Within r2SCAN on r2SCAN+rVV10 geometries, a surface Ru atom (bonded to 9 Ru, and to W of the adsorbate; level with the adsorbate-free surface's top heavy atom; one of 2 alike) beside the adsorbed product of the step WCl4* → WCl3* + Cl* (earlier: WCl5 dissociates at its bond to Cl) on clean Ru(0001) (areal coverage of 0.99 per square nanometer) (remark: the product may have lower forms) is found to have a ground-state Bader charge of Ru of -0.14 e, a Q_Bader of Ru (final state, incl. core-hole charge) of -0.43 e and a spread of the Ru 3d5/2 initial-state shifts across like atoms (highest minus lowest) of 0.10 eV.